| Compound | System | Theory | Remark | In 5p AO contribution to the excess-electron MO (rearranged anion) [%] | In 5s AO contribution to the excess-electron MO (rearranged anion) [%] | C 2p AO contribution to the excess-electron MO (rearranged anion) [%] | H 1s AO contribution to the excess-electron MO (rearranged anion) [%] | Fraction of the rearranged anion's excess-electron orbital lying outside the occupied free-atom shells [%] | r_rms of the excess-electron orbital (rearranged anion) [Å] |
|---|---|---|---|---|---|---|---|---|---|
| gaseous InMe2(Me-amd) | name: (N,N'-dimethylacetamidinato)dimethylindium | ωB97M-V//ωB97X-D3(BJ) | the ion is at best metastable | 49 | 22 | 11 | 5 | 7 | 2.2 |